First-principles data

With r2SCAN+U, we obtain for CuTi2O5 [C2/c, #15] a Ti–O nearest-neighbor distance of 1.80 Å and a Cu–O nearest-neighbor distance of 1.99 Å. With r2SCAN+rVV10, we obtain for K2NpPu2S6 [C2/m] a Np–S nearest-neighbor distance of 2.71 Å, a Pu–S nearest-neighbor distance of 2.79 Å and a K–S nearest-neighbor distance of 3.21 Å.